Computed values

At the DFT (r2SCAN) level, interstitial O in amorphous In-Zn-O with an In/Zn atomic ratio of 1/1 (charge -1, with O bonded to Zn at 2.00 Å, In at 2.16 Å, Zn at 2.20 Å, In at 2.22 Å) (remark: a learned potential made the glass) shows a Bader charge of that O of -1.08 e.

According to DFT (r2SCAN), interstitial O in amorphous In-Ga-O with an In/Ga atomic ratio of 1/5 (charge state -1, bond lengths O–Ga 1.87 and 1.94 Å, O–In 2.07 Å) (remark: a learned potential made the glass) has a Bader charge of that O of -1.11 e.